Calculated properties

When a defect pair of Ga-site Cu and an As vacancy in zinc-blende GaAs (charge -1, atom: Cu with 3 As at 2.30 to 2.31 Å, part of the defect) is calculated with r²SCAN ΔSCF (remark: such values missed their lab check, which had only other elements; one k-point can split like atoms by about 0.3 eV), the Cu 2p core-level shift with respect to Cu_Ga in the -2 charge state is 0.41 eV, the Cu 2p BE shift due to initial-state effects, relative to the Cu-on-Ga defect at q = -2 is 0.11 eV and the Cu 2p XPS shift due to final-state effects (referenced to copper substituting for gallium in the -2 charge state) is 0.30 eV.
We ran DFT (r2SCAN) on Al2Pt (space group #225) (fluorite phase, constant 2 GPa hydrostatic tensile prestress, uniaxial tension along [111] with all other stresses relaxed, stress and strain measured from the prestressed state) and found that its volumetric strain at a tensile strain of 15% is 3.7 %.
When a PKA on the Se sublattice of WSe2 (2H phase, CN = 3 (W), 150-atom supercell, T = 0 K, r2SCAN+rVV10 lattice parameters, v₀ ∥ [-0.11 -0.89 1 -0.55], 104° from a bond axis, miss distance 1.2 Å to the Se atom 4.9 Å ahead, single MD trajectory, 11.9 eV PKA) is calculated with r²SCAN molecular dynamics (remark: may be off, as a trajectory didn't conserve energy well), the distance between the recoiling atom and its original site 694.47 fs into the recoil is 5.06 Å and the distance between the recoiling atom and its original site 1039.47 fs into the recoil is 5.67 Å.
When a surface Zr atom (bonded to 6 O, and to N of the adsorbate; 1.2 Å below the adsorbate-free surface's top heavy atom) beside the adsorbed product of the step O-Zr(C5H5)(NMe2)2* + O3 → O-Zr(C5H5)(NMe2)(NMeCH2-OOOH)* (earlier: ZrCp(NMe2)3 binds at O-H and loses NMe2 as HNMe2) on hydroxylated (-111) surface of monoclinic ZrO2 with 4.5 bridging OH groups per nm² (surface concentration Γ = 0.75 nm⁻²) is calculated with r²SCAN ΔSCF on r²SCAN+rVV10 geometries (remark: its lab check passed, but had no case like this; the product may have lower forms; less sure for a transition metal in a compound), the Zr 3d5/2 binding energy shift relative to the substrate peak is 0.19 eV, the initial-state contribution to the Zr 3d5/2 core-level shift relative to the substrate peak is 0.24 eV and the final-state term of ΔEB(Zr 3d5/2) relative to the substrate peak is -0.05 eV.
We ran DFT (r2SCAN) on a Ga atom (bonded to 5 O; to 6 O without the defect; 2.17 Å from the defect) at an O vacancy holding one H (charge +1; as H on metal; the missing O was bonded to 3 In and 1 Ga; nearest metals In at 2.1 Å, Ga at 2.2 Å, In at 2.2 Å, In at 2.5 Å and In at 3.4 Å) in a-InGaO (In:Ga = 3:1) (remark: not checked against measurements; a learned potential made the glass; without the cell's charged background, about 0.2 eV higher per unit of positive charge; with the core hole its sign may differ) and found that its initial-state Ga 1s core-level shift (CLS) from the mean Ga binding energy in the defect-free film is 0.00 eV and its initial-state ΔBE(Ga 1s) vs. the same atom without the defect is 0.52 eV.
When CH3CH2CH2* → CH3CH2CH* + H* over the clean Al-terminated D023-ZrAl3(110) surface is calculated with RPBE//rev-vdW-DF2 (remark: not checked against measurements), the reaction energy for separately adsorbed reactants and products is -0.04 eV.
When O-site P in zircon-type ZrSiO4 is calculated with G0W0@r²SCAN + r²SCAN relaxation energies (remark: an unsure finite-size correction; the host's gap may be too narrow; not converged with the cell's size; not checked against measurements), the (5+/3+) defect level above the top of the valence band is 2.81 eV and the (3+/+) defect level above the top of the valence band is 3.13 eV.
When an N atom (bonded to 3 H, and to Al of the surface; donating 3 H bonds to F) of intact adsorbed NH3 on AlN(0001) with a 3:4 ratio of adsorbed F to top-layer Al (surface concentration Γ = 1.00 nm⁻²) is calculated with PBEsol ΔSCF on r²SCAN+rVV10 geometries (remark: not checked against measurements; the slab has an unscreened polarization field; a bond of the surface opens), the ΔEB(N 1s) relative to N bound to 3 H in NH3(g) is 0.84 eV.
When the aqueous conversion of [Co(C2H5O7P2)(H2O)3] (octahedral, quintet, ligand bound by 1 alcohol O and 2 phosphoryl O, protonated at phosphoryl O ×2) to [Co(C2H5O7P2)(H2O)4] (octahedral, quintet, ligand bound by 2 phosphoryl O, protonated at phosphoryl O ×2) (balanced by liquid water; ligand, in any protonation state: 1-hydroxyethane-1,1-diphosphonate) is calculated with r²SCAN-D4/SMD//B3LYP-D4 with no outer waters (remark: not checked against measurements; a ligand is largely a radical, so the oxidation state is only formal), the standard ΔG at 25 °C is 28.1 kJ mol⁻¹.
We ran optB86b-vdW on r²SCAN geometries on Pd on Si's site in IrSi (space group Pnma) (remark: not checked against measurements) and found that its solution energy of Pd relative to bulk Pd and bulk Si is 2.87 eV.
When a Zn atom (with a share of the trapped electrons; neighbours O at 1.89, 1.94 and 2.10 Å; nearest metal Zn at 2.44 Å; 2.51 Å from the defect) at interstitial H (charge -1; as a hydroxyl; nearest metals Zn at 2.5 Å, Ga at 2.7 Å, Zn at 2.7 Å, In at 2.9 Å and In at 2.9 Å) in amorphous multicomponent oxide with In, Ga and Zn cations in a mole ratio of 2:1:3 is calculated with LAK ΔSCF on r²SCAN geometries (remark: not checked against measurements; a learned potential made the glass; it may ionize in a larger cell; metals trap two of the electrons, and in HSE06 such forms are almost never as stable as charge +1; includes a lasting rearrangement of the glass; without the cell's charged background, about 0.2 eV higher per unit of positive charge), the Zn 2p chemical shift in binding energy, referenced to the average of all Zn sites in the defect-free film is -0.17 eV.
We ran HSE06 on r²SCAN geometries on an O atom (bonded to 1 Ga and 3 Zn; 2.75 Å from the defect) at an O vacancy holding two H (charge 0; as two H on metals; the missing O was bonded to 2 Ga and 1 Zn; nearest metals Zn at 1.7 Å, Ga at 2.3 Å, Ga at 2.3 Å, Zn at 3.4 Å and Ga at 3.4 Å) in a-GaZnO (Ga:Zn = 1:2) (remark: such values missed their lab check; a learned potential made the glass) and found that its ¹⁷O quadrupolar coupling constant C_Q is 3.26 MHz.
We ran r²SCAN molecular dynamics on one impact of a neutral 35 eV Ar atom on Si0.5Ge0.5(100)-(2×1), with one Cl on each dimer atom (incident along the normal, aimed at a point 0.1 Å from the highest Si atom, on a line that passes 0.64 Å from Cl 1.9 Å above the top and 0.10 Å from Si at the top, slab at 0 K, depths below the host's highest atom, negative above it) (remark: one trajectory, not a mean) and found that its Ek(slab) after 35 fs is 24.42 eV, its Ek(slab) after 45.8 fs is 23.72 eV, its Ek(slab) after 113.7 fs is 14.94 eV, its Ek(slab) after 233.3 fs is 11.23 eV, its Ek(slab) after 329.3 fs is 9.11 eV and its Ek(slab) after 395.3 fs is 8.37 eV.
When the TiN/Al0.67Sc0.33N/TiN stack in short circuit ((0001)-oriented wurtzite film, Ti-terminated (111) electrodes) (8 cation planes thick, ordered alloy with zigzag chains of the rarer cation, rock-salt TiN strained to fit the film, abrupt single-domain model, with Sc in place of all the outermost cations at its top interface, polarized toward the top interface, planes counted from the interface that the polarization points away from) is calculated with r²SCAN+rVV10 (remark: not checked against measurements; the electrode is strained by up to 5.6%), the average cation charge from Bader analysis in cation layer 7 is 1.90 e and the average cation charge from Bader analysis in cation layer 8 is 1.63 e.
We ran r²SCAN+rVV10 on the reaction O-H* + BBr3 → O-BBr2* + HBr (first ligand exchange) on hydroxylated m-HfO2(-111) surface with 2.3 nm⁻² terminal and 2.3 nm⁻² bridging OH (simulation box cross-sectional area: 1.31 nm2) (remark: not checked against measurements) and found that its reaction energy from separated reactants to separated products is -0.99 eV and its energy of reaction ΔEr at the most favourable site studied (reactants and products both separated) is -2.50 eV.
We ran hybrid DFT (HSE06) on a defect pair of Si-site As and O-site C in α-quartz SiO2 (space group #154) (total magnetic moment 2 μB for q = +3 and 1 μB for q = +2, metastable configuration at q = +2) (remark: it has rearranged away from the named sites; one charge is never the lowest (negative U); the same atoms are lower as another defect; the spin is unsure; the pair isn't bound at some charges; an unsure charge correction; such barriers missed their lab check, and real ones can be far lower) and found that its classical hole capture barrier at charge +2 from the configuration coordinate diagram is 0.05 eV and its non-radiative hole-capture barrier by Marcus theory, starting from charge state +2 is 0.06 eV.
We ran PBEsol ΔSCF on HSE06 geometries on a Zr atom (bonded to 6 O at 2.06 to 2.33 Å and 1 Al at 3.19 Å; 2.3 Å from the defect's centre; 0.6 Å into the amorphous ZrO2 from the interface) at an O vacancy (charge 0; 0.9 Å into the amorphous Al2O3 from the interface) in a stack of a-ZrO2/a-Al2O3 stack (remark: atoms' shifts narrowly missed their lab check; one small model of the interface; includes a wider rearrangement of the stack) and found that its ΔEB(Zr 3d) referenced to the average line position inside the a-ZrO2 layer without the defect is -0.27 eV, its zirconium 3d chemical shift excluding final-state screening, referred to the average photoemission line inside the amorphous ZrO2 film without the defect is 0.08 eV and its final-state term in ΔEB(Zr 3d), taking the interior mean of the defect-free amorphous ZrO2 as zero is -0.35 eV.
We ran HISS on substitutional carbon (C_O) near the interface in an amorphous HfO2-on-InGaZnO4 stack, both layers amorphous (depth in a-InGaZnO4 = 6.7 Å, relative to interface 1) (remark: one site in one model; one charge is only metastable; the glass itself may hold the carrier; a nearby site is lower; a lower state of another sort isn't counted; includes a wider rearrangement of the stack; the same calculation in HSE06 missed its lab check) and found that its Fermi level above the amorphous InGaZnO4 VBM at which charge states +4 and +3 have equal formation energy is 4.39 eV.
We ran DFT (r2SCAN) on F trapped at a vacancy of V in V2N (space group P-31m) (remark: not checked against measurements) and found that its common logarithm of the vacancy content per matrix atom that puts half of the F in F–vacancy complexes at 100 °C is -26.7, its common logarithm of the vacancy content per matrix atom that puts half of the F in F–vacancy complexes at 400 °C is -15.2 and its common logarithm of the vacancy content per matrix atom that puts half of the F in F–vacancy complexes at 800 °C is -9.8.
We ran harmonic transition-state theory on optB88-vdW//rev-vdW-DF2 on the reaction Ir(C2H4)2(acac)* → Ir(CH3C(O)CC(CH3)O)(C2H4)2* + H* on Ir(111) precovered with 11.2 Al per nm² (1.61 nm² cell, acac: acetylacetonate) (remark: the same calculation in rev-vdW-DF2 missed its lab check on clean surfaces' barriers; the surface itself rearranges; an adsorbed state may be short-lived; the barrier may be too high, as the path starts above the reactants' lowest state; the search may have missed a lower arrangement of the layer; may be too fast, as any rise to the separated fragments isn't counted) and found that its log10 of the forward rate coefficient in s⁻¹ at 200 °C is -4.8, its log10 of the forward rate coefficient in s⁻¹ at 300 °C is -1.4 and its log10 of the forward rate coefficient in s⁻¹ at 400 °C is 1.0.
We ran RPBE//rev-vdW-DF2 on the reaction Si3H8* → SiH3SiH2* + SiH3* on Si-terminated NbSi2(10-12) precovered with 7.8 CH3O per nm² (1.53 nm² cell) (remark: the surface itself rearranges; an adsorbed state may be short-lived; the layer rearranges into a higher form than its reference, and a lower one may exist; only an estimate, as no saddle converged) and found that its reverse activation barrier from the separately adsorbed products is 0.35 eV.
When TiN(100) with Ti in place of one N atom 2.1 Å below the surface (structural relaxation displaces titanium from the site) is calculated with rev-vdW-DF2 (remark: this method missed its lab check on pure metals; metastable, as a structure with a displaced host atom lies over 1 eV lower; reference state: run without spin, though it may be magnetic), the energy of segregation from the corresponding site 4.3 Å deep to this site (negative if favorable) is 0.32 eV.
When the recoil ejection of SiF(NH2)2 from the surface of amorphous Si3N4 bearing NH2 and NH, reconstructed and then loaded with 5.2 HF per square nanometre (outward momentum normal to the surface imparted to the entire SiF(NH2)2 moiety, attached via 1 Si–N bond with its Si lying 1.87 Å beneath the topmost atom, 1.16 nm² simulation cell, 0 K) is calculated with DFT (r2SCAN) (remark: a learned potential made the glass), the mean Bader charge on the bonded N neighbors before the kick is -2.01 e.
We ran hybrid DFT (HSE06) on Cl on O's site in ferroelectric LiNbO3 (space group R3c) (remark: the host's gap is unsure; this method missed its lab check) and found that its donor ionization energy (+/0) is 0.59 eV.